When an O atom (bonded to 2 In, 1 Ga and 1 Zn; 3.73 Å from the defect) at an O vacancy (charge 0; the missing O was bonded to 1 In, 1 Ga and 1 Zn; nearest metals In at 1.7 Å, Zn at 2.0 Å, Ga at 2.1 Å, Zn at 2.8 Å and Ga at 3.1 Å) in amorphous InGaZnO4 quenched at 3 K/ps is calculated with r2SCAN (remark: such values missed their lab check; a learned potential made the glass; it may ionize in a larger cell), the quadrupole coupling C_Q of ¹⁷O is 2.94 MHz and the field-gradient asymmetry η is 0.40.